Simulation summary

Q: What does transition-state theory on ωB97M-V//r2SCAN+rVV10 give for the reaction [C2F3O2]* + MoO2Cl2 → Cl* + [C2F3O2]MoO2Cl at a full inhibitor layer of CF3COOH (bound by CF3COOH + OH* → C2O2F3* + H2O; 3.4 per nm²) on amorphous SiO2 with 4.1×10¹⁴ OH/cm² (1.45 nm² slab cell, gas phase at 10 Pa) (remark: not checked against measurements; one patch of a glass that a learned potential made; the slab has a lower form; with estimated vibrations)?
A: The log10 of the net rate per site in s⁻¹, ignoring competing reactions (250 °C) is -13.6, the log10 of the net rate per site in s⁻¹, ignoring competing reactions (400 °C) is -10.8 and the log10 of the net rate per site in s⁻¹, ignoring competing reactions (550 °C) is -9.0.